MoNi4 (I4/m), +2% biaxial strain in the (110) plane, other dimensions held | mBEEF | DOS near E<sub>F</sub> (about ±0.2 eV): 1.039 states/eV per atom
CsAgBr<sub>2</sub>Cl (I4/mmm, No. 139) | GGA-PBEsol | ΔE<sub>f</sub>: -1.11 eV per atom
HfSnPt<sub>2</sub>S<sub>8</sub> (P2/m, No. 10) | r2SCAN+rVV10 | bulk modulus B<sub>0</sub>: 42 GPa
Co<sub>2</sub>Pt<sub>3</sub>Ni<sub>3</sub> (Pm, No. 6) | r²SCAN | calculated E<sub>gap</sub>: 0.00 eV
Sn<sub>7</sub>S<sub>2</sub>Se<sub>2</sub>Te<sub>3</sub> (R-3m, No. 166), biaxially strained by +1.2% in the (0001) plane | r²SCAN | E<sub>strained</sub> − E<sub>unstrained</sub>: 1.881 meV/atom | half-trace of the in-plane stress tensor (compression negative): 0.893 GPa
ordered Ta<sub>0.5</sub>Nb<sub>0.5</sub>Pd<sub>3</sub> (P-6m2, No. 187), biaxially strained by +2% in the (11-20) plane | r²SCAN | DOS near E<sub>F</sub> (about ±0.2 eV): 0.483 states/eV per atom | E<sub>strained</sub> − E<sub>unstrained</sub>: 14.36 meV/atom | half-trace of the in-plane stress tensor (compression negative): 7.411 GPa
ordered Cs<sub>0.5</sub>Rb<sub>1.5</sub>PBr<sub>5</sub> (Pmm2, No. 25), at 1 GPa | r²SCAN | calculated minimum direct energy gap: 2.704 eV
Nb<sub>3</sub>W<sub>4</sub>Mo (I4/mmm, No. 139), at 2.5 GPa | GGA-PBEsol | DOS near E<sub>F</sub> (about ±0.4 eV): 0.509 states/eV per atom
B4 MgS | GGA-PBEsol | ρ<sub>calc</sub>: 2.077 g cm⁻³ | mean nearest-neighbour distance: 2.445 Å | lattice parameter a: 4.027 Å | lattice constant c: 6.418 Å | average distance from the Mg site to its 4 nearest neighbors: 2.447 Å [experiment: MgS (cubic, Fm-3m): density 2.68 g/cm³ (theoretical density)]
CrPt<sub>2</sub> (I4/mmm, No. 139) | MS1 (remark: doubtful: it includes the strain energy of another functional's geometry) | ΔE<sub>f</sub>: -0.43 eV per atom
C2H6Cl2STe (P21) | r2SCAN+D3(BJ) | hole effective mass m<sub>h</sub>* harmonically averaged over directions: 5.266 m_e
FeIr<sub>4</sub>In<sub>3</sub> (P4/mmm, No. 123), biaxially strained by +1.2% in the (001) plane | LDA | DOS near E<sub>F</sub> (about ±0.2 eV): 0.537 states/eV per atom | degree of spin polarisation around E<sub>F</sub>: -27.93 % | max. atomic spin moment m<sub>s</sub>: 3.123 μB | atomic orbital magnetic moment (most magnetic element): 0.109 μB | E<sub>strained</sub> − E<sub>unstrained</sub>: 2.733 meV/atom | half-trace of the in-plane stress tensor (compression negative): 2.206 GPa